Task: estimate the HSE06 ΔSCF on r2SCAN+rVV10 geometries result for a Br atom (bonded to Hf of the surface) of reacted HBr (split into Br (on Hf) and H (on O)) on non-crystalline HfO₂ carrying 6.7 fluorine atoms per nm² of surface (surface concentration Γ = 0.84 nm⁻²) (remark: not checked against measurements; one small patch, and a learned potential made the glass; the surface is metastable, as it has a lower form; other products may be lower).
Answer: Br 3d5/2 binding energy shift relative to Br bonded to H in gas-phase HBr -3.74 eV